Hf4Ti2PdSb (Pm) | DFT-r2SCAN | polycrystalline shear wave velocity 2.304 km s⁻¹ | Debye temperature (elastic) 285.2 K
In2Al3P2As3 (100) (C2), 18.2 Å film | HISS (remark: doubtful: it includes the strain energy of another functional's geometry) | surface energy γ 1.20 J/m2
Sr2MnBiO6 (C2/m) | AM05 | net magnetization 0.32 μ_B/atom
hexagonal TaB2 (10-11), 8.3 Å film | r2SCAN+SOC | workfunction 4.34 eV [expt.: TaB2 (P6/mmm): work function = 4.06 eV (extrapolated to 0 K from linear high-temperature dependence)]
Ti3Se (I-4), (100) surface, 10.1 Å film | DFT (LDA) | density of states within about 0.2 eV of the Fermi energy 1.185 states/eV per atom
NiAs-type MgTe | DFT-HSE06 | unit-cell edge length a 4.198 Å | lattice parameter c 6.838 Å
AlSnS2 (11-20) (R-3m), 5.2 Å film | DFT-PBEsol | density of states within about 0.2 eV of the Fermi energy 0.401 states/eV per atom
Nb5BGe3 (P63/mcm) | DFT-r2SCAN | density of states within about 0.4 eV of the Fermi energy 0.460 states/eV per atom
L12 TiPt3 (Pm-3m), Ir_{Ti} defect, 1 in 8 | r2SCAN+SOC | substitution energy 4.30 eV
HfTa2MoC4 (C2/m), (010) surface, 4.7 Å film | DFT-HSE06 | density of states within about 0.2 eV of the Fermi energy 0.396 states/eV per atom
NbW2Mo4 (100) (I4mm), 7.9 Å film | DFT-r2SCAN (remark: doubtful: the cell's symmetry or starting geometry may have kept it from a lower structure) | surface energy γ 3.75 J/m2
VNb2TaO8 (010) (Imm2), 6.8 Å film | DFT-r2SCAN (remark: not the ground state) | density of states within about 0.2 eV of the Fermi energy 0.109 states/eV per atom | degree of spin polarisation around E_F -42.80 % | maximum site-projected spin moment 2.157 μ_B
In4Ga3AlP8 (Cm), neutral P vacancy (next to 1 Al and 3 In), 32-atom cell | DFT-HSE06 | calculated E_LUMO − E_HOMO 0.000 eV
SnSSe (P2/m), 2D sheet, 1 layer | TASK | CBM depth below vacuum 4.84 eV
MnFe2Co3 (010) (Cmmm), 4.0 Å film | SOGGA | workfunction 4.90 eV
Sc4NS (C2/m) | DFT-PBEsol | density of states within about 0.4 eV of the Fermi energy 0.653 states/eV per atom
Ba2Au (100) (I4/mcm), 11.8 Å film | DFT-r2SCAN | density of states within about 0.2 eV of the Fermi energy 0.834 states/eV per atom
WTe2, Se_{Te} defect in a sheet, 12.5% Se | DFT-HSE06 (remark: doubtful) | CBM depth below vacuum 3.55 eV
Ga2SSeTe (010) (Cm), 5.8 Å film | GW (G₀W₀@r2SCAN) | calculated energy gap 3.77 eV
Y2NiZn (Fm-3m) | DFT (LDA) | density of states within about 0.2 eV of the Fermi energy 0.594 states/eV per atom | Fermi velocity averaged over the Fermi surface 4.038 10⁵ m/s
InBi (11-20) (P-6m2), 5.1 Å film | DFT-PBEsol (remark: doubtful) | density of states within about 0.2 eV of the Fermi energy 0.597 states/eV per atom
CdF2 (110) (P42/mnm), 18.1 Å film | BEEF-vdW | ionisation energy 8.31 eV [expt.: CdF2 (Fm-3m): ionisation energy = 11.7 eV (photoemission threshold, UPS)]
ZrCo4Ge6 (I-42m), (100) surface, 9.2 Å film | r2SCAN+rVV10 | workfunction 4.57 eV
Ba5Al5Si (P-6m2) | DFT-r2SCAN | unit-cell edge length a 5.986 Å | lattice parameter c 11.13 Å
Fr2GeP2 (Ibam), V_{P}^{0} defect, 30-atom cell, from the pure elements | r2SCAN+D3(BJ)-ATM | ΔE_f 1.83 eV
CsMnBiCl6 (P312), Cs_{i}^{0} defect, 27-atom cell, from the pure elements | DFT-PBEsol | ΔE_f -0.72 eV
Ca2Ti2SnO8 (110) (C2/m), 10.5 Å film | DFT-HSE06 (remark: doubtful: it includes the strain energy of another functional's geometry) | surface energy γ 0.86 J/m2
TiTaWAl (110) (P4mm), 11.5 Å film | MS-PBEl | workfunction 4.71 eV
Pd8In, (110) film, about 12 Å thick ({100} on the underlying cubic axes), with Cu for the outermost Pd | DFT-PBEsol | density of states within about 0.2 eV of the Fermi energy 0.588 states/eV per atom
Ti3Pt3Ge2Si (100) (Imm2), 8.3 Å film | WC | ionisation energy 4.04 eV
Mg3V2O8 (R-3m), P_{O} defect (3-fold site), 1 in 32 | DFT-r2SCAN | net spin magnetization integrated over the cell 1 μ_B | maximum site-projected spin moment 0.333 μ_B
Zr4NbC4 (I4/m) | PET-OMat-S (machine-learned potential) (remark: without LO-TO splitting) | top zone-centre optical mode 633 cm-1